compound  symmetry  system  functional  remark  result
gaseous CHClI  -  name: chloroiodomethyl radical  ωB97X-D3(BJ)  -  internuclear separation R(C–H) 1.080 angstrom; internuclear separation R(C–Cl) 1.688 angstrom; internuclear separation R(C–I) 2.035 angstrom; θ_Cl-C-H 118 deg; θ_Cl-C-I 121 deg; θ_H-C-I 119 deg
gaseous HfCpMe  -  name: (cyclopentadienyl)(methyl)hafnium  binary-encounter-Bethe (BEB) theory on Hartree-Fock orbitals with an ωB97M-V threshold  not checked against measurements; Hartree-Fock's electronic state may differ from DFT's; spin-contaminated  maximum total ionisation cross section by electron impact 19.7 Å²; electron impact energy at maximum σ$_{ion}$ 66 eV
Mo–H bond cleavage in adsorbed MoH on Mo(111), leaving Mo* and H*  -  -  rev-vdW-DF2  this method puts whole depositions too far uphill  reaction energy relative to isolated adsorbed species, without coadsorbate interactions 0.06 eV
RuAl  Pm-3m  Ta on Ru's site  r²SCAN + defect scattering theory  not checked against measurements; may not be converged with the cell's size  dρ_0/dc (c → 0) 7.34 μΩ cm per at.%